Compound, Symmetry, Case, Functional, Remark, Result
Bi2PdCa6, No. 189, -, r2SCAN+SOC, doubtful: it includes the strain energy of another functional's geometry, ΔEf -0.73 eV per atom
Ca4N2ClI(11-20) slab, No. 166, 5.5 Å film, PET-OMAD-S (machine-learned potential), -, surface energy σ 0.86 J m⁻²
AgTiHfMg, No. 35, -, PBEsol, -, ΘD (elastic) 299.9 K
In3AlSe6, Cm, "Zr substituting for In (4-fold site), 1 in 12", HSE06+D3(BJ), -, computed maximum gap around the Fermi energy 0.236 eV; computed E_gap (HOMO-LUMO) 0.000 eV